Simulation summary

Within r²SCAN, an O atom (bonded to 1 In and 2 Ga; 3.75 Å from the defect) at interstitial H (charge +1; as a hydroxyl; nearest metals Zn at 2.5 Å, In at 2.6 Å, Zn at 2.6 Å, In at 2.8 Å and In at 3.0 Å) in low-density a-InGaZnO4 (ρ = 4.75 g/cm³) (remark: such values missed their lab check; a learned potential made the glass) is found to have a quadrupole coupling C_Q of ¹⁷O of 4.37 MHz and a field-gradient asymmetry η of 0.23.
Within HSE06 on r²SCAN geometries, an O atom (bonded to 3 In and 1 Zn; 3.95 Å from the defect) at an O vacancy holding one H (charge -1; as H on metal; the missing O was bonded to 3 In and 1 Ga; nearest metals In at 1.6 Å, In at 1.7 Å, In at 2.5 Å, In at 3.3 Å and In at 3.4 Å) in amorphous indium gallium zinc oxide with an atomic ratio of In:Ga:Zn = 4:1:1 (remark: such values missed their lab check; a learned potential made the glass; it may ionize in a larger cell; metals trap two of the electrons, and in HSE06 such forms are almost never as stable as charge +1) is found to have a quadrupole coupling C_Q of ¹⁷O of 3.28 MHz.
Within LAK on r²SCAN geometries, an O atom (neighbours Ga at 1.82 Å (which has 4 O), In at 2.12 Å (5 O), In at 2.20 Å (6 O); 3.98 Å from the defect) at interstitial H (charge -1; as H on metal; nearest metals In at 1.8 Å, In at 2.0 Å, In at 2.8 Å, In at 3.0 Å and In at 3.4 Å) in amorphous indium gallium zinc oxide with an atomic ratio of In:Ga:Zn = 3:1:2 (remark: such values missed their lab check; a learned potential made the glass; usually not the lowest form at this charge; includes a lasting rearrangement of the glass) is found to have a quadrupole coupling C_Q of ¹⁷O of 4.67 MHz and a field-gradient asymmetry η of 0.19.
Within LAK on r²SCAN geometries, an O atom (bonded to 2 In and 1 Ga at 1.88 to 2.15 Å) (the lower in coupling of 2 such) in amorphous indium gallium zinc oxide with an atomic ratio of In:Ga:Zn = 3:1:1 (defect-free, melt-quenched sample 4) (remark: such values missed their lab check; a learned potential made the glass) is found to have a quadrupole coupling C_Q of ¹⁷O of 2.31 MHz.
An O atom (bonded to 1 In, 1 Ga and 1 Zn; 2.37 Å from the defect) at an O vacancy holding two H (charge 0; as two H on metals; the missing O was bonded to 1 In, 1 Ga and 2 Zn; nearest metals Zn at 2.0 Å, Zn at 2.0 Å, Ga at 2.5 Å, In at 2.8 Å and Zn at 3.1 Å) in amorphous indium gallium zinc oxide with an atomic ratio of In:Ga:Zn = 2:1:2 was studied in r²SCAN (remark: such values missed their lab check; a learned potential made the glass; includes a lasting rearrangement of the glass), where its quadrupole coupling C_Q of ¹⁷O equals 5.44 MHz and its field-gradient asymmetry η equals 0.01.